{"formula": "Mo3N2Ti", "sg": "Imm2", "case": "(010) surface plane, 4.2 Å thick layer", "xc": "GGA-PBEsol", "DOS within ~0.2 eV of EF [states/eV per atom]": 0.736}